Computed values

[GGA-PBEsol] iridium tin sulfide IrSnS (space group P2_1/c): bulk modulus = 149 GPa
[rVV10] thallium tin gallium fluoride TlSnGaF6 (space group P3): bulk modulus = 22 GPa
[PET-OMat-S (machine-learned potential)] BaIr2Sb2 (space group I4/mmm): bulk modulus = 59 GPa
[PET-MAD-S 1.6 (machine-learned potential)] titanium molybdenum silicide Ti3MoSi2 (space group Fmm2): bulk modulus = 145 GPa
[MACE-MPA-0 (machine-learned potential)] lanthanum nickel rhodium germanide La2NiRhGe6 (space group Amm2): bulk modulus = 97 GPa
[EAM (force field)] Pd-Cu compound Pd3Cu (space group Pmm2): bulk modulus = 176 GPa
[r²SCAN] Y2SiS (space group R-3m): bulk modulus = 74 GPa
[MACE-MPA-0 (machine-learned potential)] Sc-Ti-Cu compound Sc2TiCu3 (space group Cmmm): bulk modulus = 91 GPa
[GGA-PBEsol] beryllium mercury telluride Be2Hg5Te7 (space group R3m): bulk modulus = 45 GPa
[GGA-PBEsol] ordered MgTe0.5Se0.5 (space group P4/mmm), superlattice with 1/1 periodicity: bulk modulus = 57 GPa
[PET-OMat-S (machine-learned potential)] nickel manganese germanide Ni4MnGe3 (space group Im-3m) (remark: not the ground state): bulk modulus = 142 GPa
[PET-OMat-S (machine-learned potential)] Ti-Ir compound TiIr (space group Cmcm): bulk modulus = 216 GPa
[Stillinger-Weber (force field)] cadmium zinc sulfide Cd2Zn5S7 (space group R3m): bulk modulus = 82 GPa
[rigid-ion Morse (force field)] Ca2MnO3 (space group P-3m1): bulk modulus = 121 GPa
[PET-MAD-S 1.6 (machine-learned potential)] ordered Sn0.25Ge1.75C (space group P3m1): bulk modulus = 114 GPa
[rVV10] ordered Zr1.5Ti1.5Te2 (space group Amm2): bulk modulus = 48 GPa
[PET-MAD-S 1.6 (machine-learned potential)] Zr3TaCN3 (space group Amm2): bulk modulus = 229 GPa
[MACE-MPA-0 (machine-learned potential)] RhNi2Sn (space group P4/mmm): bulk modulus = 176 GPa
[GGA-PBEsol] half-Heusler HfIrBi (space group F-43m): bulk modulus = 151 GPa
[GGA-PBEsol] calcium lanthanum iron carbide CaLa3Fe4C4 (space group I4mm): bulk modulus = 72 GPa
[PET-OMAD-S (machine-learned potential)] barium zinc bismuth bromide BaZnBiBr (space group R-3m): bulk modulus = 26 GPa
[rVV10] Bi3AsO4F4 (space group P1): bulk modulus = 31 GPa
[MACE-MPA-0 (machine-learned potential)] Hf4InC2As (space group P-6m2): bulk modulus = 146 GPa
[EAM (force field)] Ti-Ni compound TiNi4 (space group I4/m): bulk modulus = 153 GPa